At the LDA level, TiVS2 [P-31m] (remark: doubtful: it includes the strain energy of another functional's geometry) shows an energy of mixing from TiS and VS in the P63/mmc structure of 11.45 meV/atom.